Relaxed structures from a DFT study of atomic N adsorbed on InP(100)-(2×2), ending in P dimers with one H each

They can include metastable forms and reference structures, such as a clean host or a free molecule. Learned potentials proposed many of the starting structures, and made any amorphous part.

A slab (H8In32NP40, net moment 1 μB), relaxed in r2SCAN+rVV10 with the first 36 atoms held:
81
Lattice="11.7716 0 0 0 11.7716 0 0 0 31" pbc="T T F"
H 9.888 3.954 5
H 4.827 4.875 5
H 4.002 9.84 5
H 10.713 10.761 5
P 0.841 0.858 5.992
P 7.988 2.084 5.992
P 6.727 6.744 5.992
P 2.102 7.97 5.992
P 9.548 3.659 6.342
P 5.167 5.169 6.342
P 3.662 9.545 6.342
P 11.052 11.055 6.342
In 8.865 0.208 7.516
In 11.735 2.735 7.516
In 6.096 2.969 7.502
In 8.619 5.86 7.502
In 2.979 6.093 7.516
In 5.849 8.621 7.516
In 0.21 8.854 7.502
In 2.733 11.746 7.502
P 4.414 1.472 8.81
P 10.3 7.357 8.81
P 1.472 4.414 8.851
P 7.357 10.3 8.851
P 7.357 4.414 9.139
P 1.472 10.3 9.139
P 10.3 1.472 9.177
P 4.414 7.357 9.177
In 0 0 10.48
In 5.886 0 10.48
In 2.943 2.943 10.48
In 8.829 2.943 10.48
In 0 5.886 10.48
In 5.886 5.886 10.48
In 2.943 8.829 10.48
In 8.829 8.829 10.48
P 4.465 4.348 11.948
P 10.247 4.488 11.933
P 10.361 10.221 11.945
P 1.547 1.416 11.955
P 7.272 1.541 11.955
P 7.423 7.307 11.957
P 1.415 7.401 11.966
P 4.361 10.361 11.956
In 0.007 2.965 13.229
In 8.808 11.748 13.214
In 2.941 5.854 13.273
In 5.868 8.818 13.269
In 2.973 0.009 13.596
In 5.858 2.963 13.605
In 8.871 5.902 13.573
In 11.763 8.818 13.595
P 10.299 1.458 14.575
P 7.331 10.32 14.634
P 1.432 4.433 14.67
P 4.438 7.296 14.683
P 7.399 4.43 15.117
P 1.491 10.287 15.137
P 4.395 1.503 15.194
P 10.29 7.373 15.178
In 11.678 0.22 16.297
In 8.906 2.685 16.298
In 8.591 8.955 16.344
In 2.567 2.944 16.365
In 0.197 5.813 16.408
In 5.986 6.217 16.383
In 3.049 8.571 16.375
In 6.129 11.729 16.362
P 11.025 3.617 17.537
P 5.191 9.576 17.541
P 9.543 11.085 17.508
P 7.991 0.875 17.866
P 0.761 2.011 17.895
N 4.79 5.192 17.853
P 2 6.808 17.93
P 6.797 8.083 17.923
P 3.159 4.979 18.004
H 5.26 4.36 18.205
H 9.892 10.756 18.839
H 10.657 3.918 18.87
H 4.835 9.9 18.872
